Computed values

According to DFT-PBEsol, triclinic Be2Al2Si2P5N [P1] (uniaxially strained by -3.6% along [100]) has an elastic strain energy of 10.94 meV/atom and a σ_uniaxial (tensile > 0) of -6.122 GPa.
According to SCAN, α-PbO2 [Pbcn] (+0.5% uniaxial strain along [100]) has an elastic strain energy of 0.547 meV/atom and a σ_uniaxial (tensile > 0) of 0.621 GPa.
According to DFT-PBEsol, trigonal InGaAlN3 [P3m1] (uniaxially strained by +1% along [0001]) has an elastic strain energy of 1.208 meV/atom and a σ_uniaxial (tensile > 0) of 3.200 GPa.
According to DFT (r2SCAN), trigonal SrAl2C2 [P-3m1] (under biaxial strain of -1% in the (0001) plane) has an elastic strain energy of 2.834 meV/atom and a ⟨σ_∥⟩ (tension positive) of -3.198 GPa.
According to r²SCAN+D3(BJ)-ATM, tetragonal AgGaGeSe4 [I-4] (uniaxially strained by +1.2% along [100]) has an elastic strain energy of 0.375 meV/atom and a σ_uniaxial (tensile > 0) of 0.403 GPa.
At the DFT-PBEsol level, zinc-blende AlP [F-43m] (+0.5% biaxial strain in the (110) plane) shows an elastic strain energy of 0.547 meV/atom and a ⟨σ_∥⟩ (tension positive) of 0.869 GPa.
According to PET-MAD-S 1.6 (machine-learned potential), monoclinic Li2Ba2ZrS5 [C2/m] (under biaxial strain of -0.5% in the (001) plane) has an elastic strain energy of 0.420 meV/atom and a ⟨σ_∥⟩ (tension positive) of -0.546 GPa.
According to PBEsol+D4, MgSe [P42/mnm] (+1.6% biaxial strain in the (100) plane, other dimensions held) has an elastic strain energy of 4.281 meV/atom and a ⟨σ_∥⟩ (tension positive) of 1.571 GPa.
According to WC, zinc-blende BeO (ε_biax = +3% in the (001) plane, all other strains zero) has an elastic strain energy of 18.07 meV/atom and a ⟨σ_∥⟩ (tension positive) of 13.12 GPa.
According to vdW-DF-C09, rhombohedral Hg2Zn3SSe4 [R3m] (under biaxial strain of +3.6% in the (11-20) plane) has an elastic strain energy of 17.52 meV/atom and a ⟨σ_∥⟩ (tension positive) of 3.327 GPa.
According to SevenNet-l3i5 (machine-learned potential), CaO (under biaxial strain of +1.6% in the (111) plane) has an elastic strain energy of 4.810 meV/atom and a ⟨σ_∥⟩ (tension positive) of 3.328 GPa.
According to BLYP, BaPdO3 [P63mc] (+2.4% uniaxial strain along [11-20]) has an elastic strain energy of 2.383 meV/atom and a σ_uniaxial (tensile > 0) of 1.905 GPa.